h-BN (P63/mmc), C on N's site next to O on N's site, at the measured lattice, charge 0, atom: B with 1 C at 1.43 Å, 1 N at 1.43 Å and 1 O at 1.54 Å, 1.4 Å from the defect by PBEsol ΔSCF on r2SCAN geometries (remark: such values missed their lab check, which had only other elements) → B 1s core-level shift relative to the perfect crystal -0.57 eV
β-Si<sub>3</sub>N<sub>4</sub>(10-10) surface with 4.5 NH<sub>2</sub> and 4.5 NH groups per nm², B atom (bonded to 3 Cl, and to N of the surface) of intact adsorbed BCl3, coverage 0.76 per nm² by HSE06 ΔSCF on r2SCAN+rVV10 geometries (remark: not checked against measurements) → B 1s BE shift from B with 3 bonded Cl neighbors in BCl<sub>3</sub> vapor -2.98 eV